Computed values

| Formula | Symmetry | System | Functional | Remark | Surface energy [J/m2] |
|---|---|---|---|---|---|
| BaHfO2 (11-20) surface | R3m, No. 160 | film thickness 3.7 Å | PBE | doubtful: it includes the strain energy of another functional's geometry | 0.08 |
| TaW2 (10-10) surface | P-3m1, No. 164 | film thickness 11.8 Å | PET-MAD-S 1.6 (machine-learned potential) | - | 3.51 |
| Bi3SSe2 (11-20) surface | P-3m1, No. 164 | film thickness 9.0 Å | PBE | doubtful: it includes the strain energy of another functional's geometry | 0.33 |
| MgO3Zn2 (010) surface | Imm2, No. 44 | film thickness 9.7 Å | PBEsol | - | 1.07 |